{"compound": "CaPdPtAl2", "space_group": "P4/nmm", "method": "DFT-r2SCAN", "EFG tensor eigenvalue V_zz for Pt [×10²¹ V/m²]": -3.02, "Pt quadrupolar asymmetry parameter η_Q": 0.00}